DFT results

r2SCAN+rVV10 run on YPd3(111) on a ZrB12(111) substrate (remark: the work of separation and contact potential missed their lab checks) finished: work function of YPd3 minus that of ZrB12 = -1.34 eV
HSE06+SOC run on Sb2Te2S in #166, n-type conduction finished: max. power factor/τ (T = 300 K) = 3.4 ×10¹⁰ W/(m K² s), max. power factor/τ (T = 600 K) = 18 ×10¹⁰ W/(m K² s), max. power factor/τ (T = 900 K) = 43 ×10¹⁰ W/(m K² s)